First-principles data

crystal	system	theory	remark	C_Q(¹¹⁵In) [MHz]	η_Q
amorphous InGaZnO4 of low density (5.24 g/cm³)	In atom (with a share of the trapped electrons; neighbours O at 2.15, 2.26 and 2.30 Å; nearest metal In at 2.97 Å; 2.27 Å from the defect) at an O vacancy holding one H (charge -1; as H on metal; the missing O was bonded to 2 In and 2 Zn; nearest metals Zn at 2.1 Å, In at 2.2 Å, In at 2.3 Å, Zn at 2.3 Å and Ga at 3.4 Å)	HSE06 on r2SCAN geometries	such values missed their lab check, which had only other elements; a learned potential made the glass; it may ionize in a larger cell; metals trap two of the electrons, and in HSE06 such forms are almost never as stable as charge +1; the sign means little, as η is near 1	376	0.92